DFT results

Formula; Case; Theory; Remark; Result
near-interfacial oxygen vacancy in the Al2O3/Al0.25Ga0.75N(0001) system; 3.1 Å inside the a-Al2O3 layer, measured from interface 1 with the Ga-face (0001) of Al0.25Ga0.75N, site bonded to 3 Al atoms; r2SCAN; "one site in one model; a metastable level in HSE06; not converged with the cell's size; a lower structure may be missing; the same calculation in HSE06 missed its lab check"; transition level above valence band of Al0.25Ga0.75N (+2/+1) 2.80 eV
interfacial N dangling bond backed by two Ga and one Al, with F added, in Si3N4 on the polar faces of Al0.25Ga0.75N; in the Al0.25Ga0.75N, 1.0 Å away from interface 2 with Si3N4, nitrogen face (000-1); HSE06; "one site in one model; a lower structure may be missing; the passivant doesn't stay bonded at the defect; the defect moves or rebonds away from this site; its depth differs with its charge; this method missed its lab check"; transition level above valence band of Al0.25Ga0.75N (-1/-2) 1.73 eV
interstitial H near SiO2 on polar Al0.25Ga0.75N faces; 1.5 Å on the a-SiO2 side of interface 1, Al0.25Ga0.75N(0001) metal face, +1 state bonded to 1 N, -1 state bonded to 1 Al; r2SCAN; "one site in one model; a metastable level in HSE06; the H stays a proton, with its electrons on the stack's own atoms; the same calculation in HSE06 missed its lab check"; transition level above valence band of Al0.25Ga0.75N (0/-1) 0.95 eV